Computed values

formula & space group & system & theory & remark & result \\
\hline
Th$_{2}$Zn$_{17}$ intermetallic & #166 & (0001) surface plane & RPBE & - & RPBE-calculated hydrogen adsorption energy ΔE_H* -0.11 eV; RPBE-calculated sulfur adsorption energy ΔE_S* -2.25 eV; RPBE adsorption energy difference E$_{ads}$(H) − E$_{ads}$(S) 2.14 eV \\
LiFe6Ge5 & R-3m & (0001) surface & RPBE & - & RPBE-calculated hydrogen adsorption energy ΔE_H* -0.71 eV; OH adsorption energy using the revised PBE functional of Hammer, Hansen and Nørskov -0.24 eV; E$_{ads}$(H) − E$_{ads}$(OH) (RPBE) -0.47 eV \\
potassium palladium selenide (KPd$_{4}$Se$_{2}$) & #65 & (010) surface plane & RPBE & relaxed again to a volume 8% larger than its try's & RPBE-calculated hydrogen adsorption energy ΔE_H* 0.18 eV \\
niobium rhenium boride (Nb$_{2}$ReB$_{2}$) & #127 & (201) surface plane & RPBE & - & RPBE-calculated hydrogen adsorption energy ΔE_H* -0.878 eV \\
TiGeSi & Cmcm & (010) surface & RPBE & - & RPBE-calculated hydrogen adsorption energy ΔE_H* 0.13 eV; OH adsorption energy using the revised PBE functional of Hammer, Hansen and Nørskov 0.014 eV; E$_{ads}$(H) − E$_{ads}$(OH) (RPBE) 0.12 eV \\
(010)-oriented AlSbSe$_{3}$ surface & #36 & - & RPBE & - & RPBE-calculated hydrogen adsorption energy ΔE_H* 1.09 eV \\
δ′-Ti2N & I41/amd & - & RPBE & - & RPBE-calculated hydrogen adsorption energy ΔE_H* -0.661 eV \\
zirconium gallium carbide (Zr$_{4}$GaC$_{3}$) & #194 & (0001) surface plane & RPBE & - & RPBE-calculated hydrogen adsorption energy ΔE_H* -1.20 eV \\